| Formula | Space group | System | Functional | Remark | Result |
|---|---|---|---|---|---|
| HfO2 | No. 60 | uniaxial [001] strain of -0.75% | DFT (PBEsol) | - | hole effective mass m_h* harmonically averaged over directions 2.627 m_0; strain energy 0.529 meV atom⁻¹; applied uniaxial stress (σ > 0 for tension) -1.642 GPa |
| GaIn2Sc2N5 | No. 160 | - | SCAN | doubtful | hole effective mass m_h* harmonically averaged over directions 0.463 m_0 |
| Al3InAsSb3 | No. 38 | - | DFT (PBEsol) | - | hole effective mass m_h* harmonically averaged over directions 0.121 m_0; optical transition energy (median) 3.383 eV |
| Sr3In2O5Se | P4/mmm | - | EV93 | doubtful | hole effective mass m_h* harmonically averaged over directions 1.237 m_0 |